According to HSE06, Co1 Cs2 F6 Rb1 in Immm, orthorhombic has a theoretical smallest direct gap of 4.19 eV.